First-principles data

Crystal, Symmetry, Case, Theory, Volume per atom [Å^3/atom]
Ti3Cr2N5, "C2/m, no. 12", (010) plane strained biaxially by +0.8%, MACE-MPA-0 (machine-learned potential), 9.1
BaFe2S4, "I4/m, no. 87", -1.5% uniaxial deformation along [001], MACE-MPA-0 (machine-learned potential), 20.5